Calculations on OH coadsorbed with acac on Ir(111) (acac preadsorbed at 1.9 nm⁻²) (1.61 nm² cell, acac: acetylacetonate) with optB88-vdW//rev-vdW-DF2 (remark: the same calculation in rev-vdW-DF2 missed its lab check on clean surfaces) yield a formation energy relative to H2O(g) and H2(g) of -0.04 eV.
With HSE06 hybrid DFT, we obtain for near-interface H interstitial in Al2O3/Ge(001) (0.0 Å into the amorphous Al2O3 from interface 2, the lower (001) face of Ge against Al2O3, bonded to 1 O at charge +1, bonded to 1 Ge at charge -1, Fermi level at the VBM of Ge, against H2 molecules) (remark: one site in one model; its depth differs with its charge; not checked against measurements) a ΔEf, charge state -1 of 0.93 eV.
With PBEsol on r²SCAN geometries, we obtain for a neutral missing Si atom (v(Si)) in titanium disilicide (#63) (remark: not checked against measurements) a formation energy referenced to bulk Si of 1.14 eV.
With optB88-vdW//rev-vdW-DF2, we obtain for cyclo[C(CC)CCHCHCH]* on Al/Ru-terminated RuAl(110) (remark: the same calculation in rev-vdW-DF2 missed its lab check) a formation energy relative to CH4(g) and H2(g) of 8.18 eV.
Calculations on a near-interface In vacancy at Al2O3 on cation-terminated In0.5Ga0.5As(001) (9.3 Å into the In0.5Ga0.5As from interface 2, the lower cation-terminated (001) face of In0.5Ga0.5As against Al2O3, at a site bonded to 4 As, Fermi level at the VBM of In0.5Ga0.5As, against tetragonal In) with HISS (remark: one site in one model; a hybrid's energy for a metal is a doubtful reference; not checked against measurements) yield a ΔEf, charge state -1 of 4.56 eV, a ΔEf, charge state -2 of 5.12 eV and a ΔEf, charge state -3 of 5.98 eV.
With rev-vdW-DF2, we obtain for SiH2CH3/CH2CHCH2-covered δ-Ni2Si(100) (b < a < c, Ni-terminated, 2.9 CH2CHCH2/nm²) (1.05 nm² cell) (remark: this method missed its lab check on clean surfaces; the layer rearranges into a higher form than its reference, and a lower one may exist) a formation energy (gas-phase references: CH4, SiH4, H2) of -0.85 eV and an adsorption energy relative to that on the clean surface (positive = destabilized) of 0.90 eV.
Calculations on vacant O site near the boundary between non-crystalline La2O3 and non-crystalline HfO2 (0.5 Å into the amorphous HfO2 from interface 1, at a site bonded to 2 Hf + 2 La, Fermi level at the VBM of amorphous La2O3, against O2 molecules) with HSE06 hybrid DFT (remark: one site in one model; a lower structure may be missing; not checked against measurements) yield a ΔEf, charge state +2 of -0.95 eV.
With optB88-vdW//rev-vdW-DF2, we obtain for HCOO adsorbed on the Mo(110) surface precovered with 1.8 × 10^14 CH2CHCHCH2/cm² (1.12 nm² cell) (remark: the same calculation in rev-vdW-DF2 missed its lab check on clean surfaces; the layer has a lower arrangement that the search missed) a formation energy (gas-phase references: H2O, CH4, H2) of -0.38 eV and an adsorption energy relative to that on the clean surface (positive = destabilized) of -0.12 eV.
With r2SCAN meta-GGA, we obtain for Si on Hf's site near the interface of HfO2/SiO2 on Si(001) (0.1 Å into the amorphous SiO2 from interface 3, the second interface of SiO2 with HfO2, at a site bonded to 7 O, Fermi level at the VBM of Si, against Si and hcp Hf) (remark: one site in one model; includes a wider rearrangement of the stack; not checked against measurements) a ΔEf, charge state 0 of 3.23 eV.
With HSE06 (relaxed in HSE06), we obtain for interstitial O2 in amorphous In-Ga-O (In:Ga = 3:1) (at a site beside a void where it rests at charge 0 as a triplet O2 molecule, with O bonded to In at 2.36 Å, and O bonded to In at 2.50 Å, Fermi level at the conduction band minimum, against O2 gas) (remark: a learned potential made the glass; not checked against measurements, and a related check on crystals missed; without dispersion; one site in one model; includes a lasting rearrangement of the glass) a ΔEf (charge -1) of 0.31 eV.
With r2SCAN meta-GGA, we obtain for Ga on Si's site near the interface of SiO2 on the polar faces of Al0.25Ga0.75N (5.8 Å into the amorphous SiO2 from interface 2, the N face, (000-1), of Al0.25Ga0.75N against SiO2, at a site bonded to 4 O, Fermi level at the VBM of Al0.25Ga0.75N, against α-Ga and Si) (remark: one site in one model; not checked against measurements) a ΔEf, charge state 0 of 5.45 eV and a ΔEf, charge state -1 of 5.76 eV.
With HSE06 (relaxed in HSE06), we obtain for Cl_O in amorphous In-Ga-Zn-O (In:Ga:Zn = 1:1:2) (at an O site originally bonded to Zn at 1.98 Å, In at 2.11 Å, Zn at 2.13 Å, In at 2.21 Å, Fermi level at the conduction band minimum, against ½Cl2 and ½O2) (remark: a learned potential made the glass; not checked against measurements; one site in one model; includes a lasting rearrangement of the glass) a ΔEf (charge +1) of 1.89 eV.
With HISS, we obtain for O_i near SiO2/4H-SiC on the polar (0001) and (0001̄) faces (model 3) (5.6 Å into the 4H-SiC from interface 1, the Si face, (0001), of 4H-SiC against SiO2, bonded to 1 C + 2 Si at charge +2, bonded to 4 Si at charge -2, Fermi level at the VBM of 4H-SiC, against O2 molecules) (remark: one site in one model; not checked against measurements) a ΔEf, charge state 0 of 0.74 eV.
With RPBE//rev-vdW-DF2, we obtain for SiN(C(CH3)(NCH3))(CH3) adsorbed on Ni/Si-terminated NiSi(010) (axes b < a < c) (remark: the same calculation in rev-vdW-DF2 missed its lab check) a formation energy w.r.t. CH4(g) + NH3(g) + SiH4(g) + H2(g) of 4.23 eV.
Calculations on interstitial H near the a-La2O3/a-SiO2 interface (1.6 Å into the amorphous La2O3 from interface 2, bonded to 1 La + 1 O at charge +1, bonded to 3 La at charge -1, Fermi level at the VBM of amorphous La2O3, against H2 molecules) with HSE06 hybrid DFT (remark: one site in one model; not checked against measurements) yield a ΔEf, charge state +1 of -3.39 eV and a ΔEf, charge state -1 of 3.05 eV.
Calculations on interstitial O2 in amorphous In-Zn-O (In:Zn = 1:3) (at a site beside a void where it rests at charge 0 as a triplet O2 molecule, with O bonded to Zn at 2.45 Å, In at 2.46 Å, and O bonded to Zn at 2.34 Å, Fermi level at the conduction band minimum, against O2 gas) with r2SCAN meta-GGA (remark: a learned potential made the glass; not checked against measurements, and a related check on crystals missed; without dispersion; one site in one model) yield a ΔEf (charge -1) of 0.30 eV.